r²SCAN predicts that a Sn2CuK3Si2(010) slab in Pmmn has an ionization energy of 2.32 eV.